Simulation summary

monoclinic La1 Li1 O12 P4 [C2/c, #15] | DFT-r2SCAN | elastic constant (C46): 3.7 GPa
trigonal Bi1 Cr1 O8 P2 [P-3m1, #164] | DFT-HSE06 | theoretical band gap: 4.84 eV